First-principles data

| Compound | System | Theory | Remark | B 1s core-level shift relative to the perfect crystal [eV] |
|---|---|---|---|---|
| cubic boron nitride | pair made of a S atom occupying a N lattice site and H at an interstitial site (S_N–H_i), charge 0, atom: B with 1 H at 1.14 Å, 3 N at 1.57 Å and 1 S at 2.00 Å, 1.1 Å from the defect | HSE06 ΔSCF on r2SCAN geometries | such values missed their lab check, which had only other elements | -1.23 |